Calculated properties

r²SCAN+rVV10 gives cubic ZrN (100) deposited on trigonal Ag2BaS2 (0001) (remark: this method failed a lab check: work of separation) a work of separation of 1.00 J/m². r²SCAN+rVV10 gives CoAl(110) on VN(001) (rock salt structure) a work of separation of 2.02 J/m², a work of adhesion (at most twice the metal's surface energy) of 2.02 J/m², a contact angle of 104 degrees and a spacing of 1.55 Å.